Calculated properties

Task: estimate the RPBE result for substitutional Ni on Si sites at the (113) twin boundary in C54 TiSi2 (1.4 solute atoms per nm², with a the shortest axis and c the longest) (remark: not checked against measurements).
Answer: segregation energy relative to the equivalent site in bulk TiSi2 (negative if bound), most stable site -1.97 eV